Calculations on Y₃Ga₄ (space group Immm) with r²SCAN yield a bulk modulus of 76 GPa.
Calculations on NaHgI3 (space group C2/c) with r²SCAN+rVV10 yield a bulk modulus of 15 GPa.